[r2SCAN] In2Ti4N3 (P-3m1): E_form = -1.36 eV/atom
[r2SCAN] (11-1)-oriented CsGaS2-mC64 surface (C2/c): surface formation energy = 0.35 J/m2
[r2SCAN] Ti8O15 (P-1) (remark: the magnetic order is undecided): magnetic moment = 0.09 Bohr magnetons per atom
[the study of doping limits (r²SCAN+rVV10, against HSE06's band edges)] Ca2TeSe (R-3m): lowest Fermi level attainable by p-type doping, referenced to the VBM = -0.62 eV, n-type Fermi-level limit below E_C = -1.15 eV, higher of the two doping limits, each measured into the gap from its band edge = -0.62 eV
[r2SCAN] (01-11)-oriented Pt7AuO15F surface (P31): surface formation energy = 1.49 J/m2
[r²SCAN+U] Na2V3O8 (P4bm) (remark: the magnetic order is undecided): magnetic moment = 0.08 Bohr magnetons per atom
[r2SCAN] Zr4As3 (I-43d): modulus of rigidity = 65 GPa, Young's modulus E = 168 GPa
[r2SCAN] Sc23SnSe24S24 (P1): average volume per atom = 21.6 A^3/atom